Simulation summary

* A15 Nb3Sn (Pm-3n, no. 223), gold at the niobium position, substituted fraction x = 1/24: r2SCAN+SOC substitution energy -0.10 eV
* NiPt2W (I4/mmm, no. 139), (100) slab, 5.7 Å slab: MGGAC work function 5.32 eV
* AgCuGeHgTe4 (I-4, no. 82), neutral silver-site vacancy, 32-atom host supercell: PBEsol calculated gap between filled and empty levels 0.000 eV
* AlIr2Mg2 (Immm, no. 71), (100) slab, 5.8 Å slab: r2SCAN density of states within about 0.2 eV of the Fermi level 0.791 states/eV per atom
* BaO3Pd (C2/m, no. 12), (100) slab, 9.7 Å slab: HSE06 ionization energy 4.89 eV
* Pd2Si (P31m, no. 157), scandium at the palladium position (4-fold site), substituted fraction x = 1/18: PBEsol substitution energy 0.70 eV
* CNi6Zn2 (P4/mmm, no. 123), neutral oxygen interstitial, 36 atoms per supercell, pure elements as reference: vdW-DF2 (remark: doubtful: it includes the strain energy of another functional's geometry) formation energy 1.30 eV
* GaKSe2 (C2/c, no. 15): PBEsol hole mass (harmonic mean over directions) 0.948 m_e, shear modulus (Hill average) 8.59 GPa, Young's modulus (Hill average) 21.97 GPa, Poisson's ratio (Hill average) 0.279, longitudinal speed of sound in a polycrystal 2.715 km/s, transverse speed of sound in a polycrystal 1.503 km/s
* Sb2Te5 (C2/m, no. 12), two-dimensional structure, 1-layer slab: HSE06+D3(BJ) electron affinity 4.18 eV
* A15 Nb3Rh, lithium at the rhodium position, substituted fraction x = 1/8: HSEsol density of states within about 0.4 eV of the Fermi level 0.598 states/eV per atom
* Nb5Ta4Ti (P4/mmm, no. 123): PBEsol formation energy 0.02 eV/atom
* C4NbTaTi2 (Pmmm, no. 47), neutral carbon-site vacancy (next to 2 Nb, 2 Ta and 2 Ti), 32-atom host supercell: r2SCAN mean outward shift of the defect site's first shell of neighbours 0.098 Å, largest shift of a host atom 0.102 Å
* BiNiSn6 (C2/m, no. 12), (110) slab, 3.4 Å slab: HISS density of states within about 0.2 eV of the Fermi level 0.445 states/eV per atom
* ordered Mg0.2Zn0.8Se (I-4, no. 82), neutral interstitial selenium, 30 atoms per supercell, pure elements as reference: optB86b-vdW (remark: doubtful: it includes the strain energy of another functional's geometry) formation energy 1.79 eV
* BaGe2Mg4Si (P4/mmm, no. 123), neutral germanium-site vacancy, 32 atoms per supercell, pure elements as reference: r2SCAN+SOC formation energy 2.04 eV
* CuO2Sr (Cmcm, no. 63), molybdenum at the copper position, substituted fraction x = 1/8: r2SCAN (remark: doubtful: the run may have ended in a false, metastable or unconverged electronic or spin state) spin polarisation near the Fermi level -11.20 %, net spin moment of the cell 1.499 μB